Pm-3m ZrRh3(111) on R-3c IrF3(01-12)
functional: r²SCAN+rVV10
shortest distance across: 2.18 Å
interface dipole: -2.96 eV

Al_Si at the abrupt SiO<sub>2</sub>/Si(111) interface, 1.95×10¹⁴ per cm²
functional: hybrid DFT (HSE06)
remark: a nearly equal site gives another shift; this method puts another site lower; energies inside the insulator are largely the cost of charging the slab; a lone dopant may differ; an idealized interface; this method failed its lab check
energy relative to the main interface site (in place of Si, in the interior of Si): 0.64 eV
energy relative to the main interface site (in place of Si, in the first atomic layer of Si): -0.07 eV
energy relative to the main interface site (in place of Si, in the interface): 0.00 eV

rhombohedral LiNbO<sub>3</sub>(11-20)/monoclinic ZrSe<sub>3</sub>(001) heterostructure
functional: r²SCAN+rVV10 with HSE06 band edges
valence offset (film less substrate): -2.12 eV
conduction offset (film less substrate): 1.96 eV

fcc Pt(111)/orthorhombic GdAlO<sub>3</sub>(110)
functional: r²SCAN+rVV10
shortest distance across: 2.03 Å
interface dipole: 1.20 eV

cubic RuAl(111)/monoclinic ScAl<sub>3</sub>N<sub>4</sub>(010) [wurtzite (11-20)]
functional: r²SCAN+rVV10
remark: this method failed a lab check: work of separation
work of separation: 2.68 J/m²

Ni<sub>2</sub>In<sub>3</sub> contact to Ge(111)
functional: DFT (r2SCAN)
interface energy: 0.77 J/m²

Se in place of Ge at the interface of NiGe(212) on Ge(001), 1.55×10¹⁴ per cm²
functional: DFT (r2SCAN)
remark: the contact is strongly strained; the reference site may not be converged; an idealized interface; this method failed its lab check
segregation energy (from the interior of Ge): -1.69 eV
segregation energy (from the interior of NiGe): -0.65 eV
partition energy (inside NiGe less inside Ge): -1.05 eV

Rh(001) on Sr-ended SrZrO3(101) (orthorhombic perovskite structure)
functional: r²SCAN+rVV10
remark: this method failed a lab check: a work of adhesion's change between two substrates
work of separation: 1.43 J/m²
work of adhesion (at most twice the metal's surface energy): 1.43 J/m²
contact angle: 122 degrees